HfB2 in P6/mmm, hexagonal, migration of the N interstitial, in the (001) plane, along the fastest axis by r²SCAN + harmonic transition-state theory (remark: not checked against measurements; a lower path may have been missed) => log10 of the diffusivity in m²/s (100 °C) -23.7, log10 of the diffusivity in m²/s (400 °C) -16.3, log10 of the diffusivity in m²/s (800 °C) -12.9, activation energy of diffusion (Arrhenius slope at 400 °C) 1.22 eV, log10 of the diffusion prefactor D0 in m²/s (400 °C) -7.2
VSi2 in P6222, S migration by the interstitial mechanism, on the way S takes a site of Si and pushes that atom out, in the fastest direction, within the (001) plane by PBEsol + harmonic transition-state theory on rescaled r²SCAN geometries and vibrations (remark: not checked against measurements; an unconverged hop may be higher; most of the impurity would be trapped at vacancies, so a measured diffusivity would be lower; reaching this path from the most stable site may cost more) => log10 of the diffusivity in m²/s (100 °C) -12.1, log10 of the diffusivity in m²/s (400 °C) -9.7, log10 of the diffusivity in m²/s (800 °C) -8.6, activation energy of diffusion (Arrhenius slope at 400 °C) 0.39 eV, log10 of the diffusion prefactor D0 in m²/s (400 °C) -6.7